| compound | case | functional | nearest-neighbor F-Cu distance (shortest) [Å] | Bader partial charge on the F solute [e] | change in grain boundary normal expansion with respect to the clean boundary [Å] |
|---|---|---|---|---|---|
| F at the Σ11 (113) symmetric tilt boundary about [1-10] in fcc Cu | substituting for Cu, 4.72 solute atoms per nm² | DFT-r2SCAN | 2.11 | -0.76 | -0.08 |